According to PBEsol ΔSCF on r2SCAN+rVV10 geometries, a surface Ga atom (bonded to 5 O; 1.6 Å below the adsorbate-free surface's top heavy atom) beside reacted SiH(NMe2)3 (split into C4H12N2Si (on Ga and O), H (on Ga) and C2H6N (on Ga)) on bare β-Ga2O3(010) (coverage 0.73 per nm²) (remark: its lab check passed, but had no case like this; the surface is metastable, as it has a lower form; other products may be lower) has a binding energy offset of the gallium 2p3/2 photoemission peak from the substrate's own peak of -0.03 eV.

According to HSE06 ΔSCF on r2SCAN+rVV10 geometries, a Ga atom (in C4H10Ga; bonded to 2 C, and to 2 As of the surface) of reacted GaEt3 (split into C4H10Ga (on As) and C2H5 (on Ga)) on pristine GaAs(110) (θ = 0.74 nm⁻²) (remark: not checked against measurements; other products may be lower) has a Ga 2p3/2 XPS binding-energy shift referenced to Ga bonded to 3 C in gaseous Ga(C2H5)3 of -0.95 eV.